DFT results

Compound; Symmetry; Theory; B0 [GPa]
orthorhombic Hf2ZrTiN4; No. 65; DFT (PBEsol); 283
AlVO4; F-43m; DFT-LDA; 102
triclinic MgGa2Te3Se; No. 1; DFT (PBEsol); 30
tetragonal BaSrCu4O4; No. 119; DFT (PBEsol); 79
orthorhombic CdHg2Se2Te; No. 44; DFT (PBEsol); 48
orthorhombic Mn2Fe4AlSn5; No. 71; DFT (PBEsol); 128
orthorhombic MgCd4SeTe4; No. 44; PET-OMat-S (machine-learned potential); 36
monoclinic Cd2Zn2SeS3; No. 5; PET-OMAD-S (machine-learned potential); 65